BaPtSr(112̄0) surface (space group P3m1) (slab thickness = 8.8 Å) was studied in r2SCAN+D3(BJ), where its surface energy equals 0.65 J/m^2.

Within HSE06, the (001) surface of NiCuTe (space group P4/nmm) (17.3 Å film) (remark: doubtful: it includes the strain energy of another functional's geometry) is found to have a surface energy of 0.43 J/m^2.

Within HSEsol, Nb₂Ni(1 0 0) surface (space group I4/mcm) (slab thickness = 12.3 Å) (remark: doubtful: it includes the strain energy of another functional's geometry) is found to have a surface energy of 2.81 J/m^2.

MnTiW₂(1 1 0) surface (space group F4̄3m) (slab thickness = 4.3 Å) was studied in MACE-MPA-0 (machine-learned potential), where its surface energy equals 2.48 J/m^2.

Within r2SCAN, CCrMo(112̄0) surface (space group P3m1) (slab thickness = 5.9 Å) (remark: doubtful) is found to have a surface energy of 2.85 J/m^2.

Within r2SCAN, LaMgSn(1 0 0) surface (space group P4/nmm) (slab thickness = 18.4 Å) is found to have a surface energy of 0.96 J/m^2.

Bi₂Ga₂Sn(1 0 1) surface (space group I4/mmm) (slab thickness = 7.5 Å) was studied in HISS (remark: doubtful: it includes the strain energy of another functional's geometry), where its surface energy equals 0.26 J/m^2.

AlCo₂W(1 1 0) surface (space group P4/mmm) (slab thickness = 7.6 Å) was studied in LDA (remark: doubtful: it includes the strain energy of another functional's geometry), where its surface energy equals 3.19 J/m^2.

InNiRuZr(1 1 0) surface (space group F4̄3m) (slab thickness = 9.0 Å) was studied in HSE12s (remark: doubtful: it includes the strain energy of another functional's geometry), where its surface energy equals 1.64 J/m^2.

Ge₂PdPt₃(0 1 0) surface (space group Pmc2₁) (slab thickness = 15.2 Å) was studied in MACE-MPA-0 (machine-learned potential), where its surface energy equals 1.04 J/m^2.

Within HSE06, the (100) surface of Sc4Zr5 (space group I4/mmm) (9.5 Å film) (remark: doubtful: it includes the strain energy of another functional's geometry) is found to have a surface energy of 1.64 J/m^2.

Within SevenNet-0 (machine-learned potential), Co₄Ge₆Sr(0 0 1) surface (space group I4̄2m) (slab thickness = 8.5 Å) is found to have a surface energy of 0.72 J/m^2.